Calculated properties

crystal  space group  functional  small-sphere absorption in water over the 400–700 nm range [μm²/μm³]  small-sphere absorption in water over the 700–1350 nm range [μm²/μm³]
Ca2GeSi  Amm2  r2SCAN  9.4  6.7
monoclinic ordered SrIn1.5Ga0.5  #8  r2SCAN  11  3.9
Nb2GaB  P63/mmc  r2SCAN  10  5.1
Mg3PtZn  Pmmn  r2SCAN  20  3.2